Computed values

| Formula | Symmetry | Method | Remark | Result |
|---|---|---|---|---|
| orthorhombic Zr-Ru-Ga compound ZrRuGa | Imma | PBEsol | without LO-TO splitting | highest Γ-point phonon frequency 341 cm^-1 |
| TiMo2Ru3 | P4/mmm | HSEsol | - | calculated E_gap 0.00 eV |